First-principles data

According to LDA, In3GaPSb3 [Amm2] has a heat of formation of -0.1 eV atom⁻¹.